DFT results

| crystal | case | functional | remark | isotropic hyperfine parameter a(⁶⁹Ga) [MHz] | axial hyperfine coupling constant b of ⁶⁹Ga (with A∥ = a + 2b) [MHz] |
|---|---|---|---|---|---|
| α-GaN | O at an interstitial site, charge -1, spin 1/2, about Cs symmetry, nucleus: Ga with 1 O at 1.80 Å and 3 N at 1.93 to 1.94 Å, 3.13 Å from the atom with the most spin | r2SCAN on HSE06 geometries | this charge is never the stable one; the isotropic part lacks core polarization; in a test radical the isotropic part was over 25% off the all-electron value | -35.4 | -1.59 |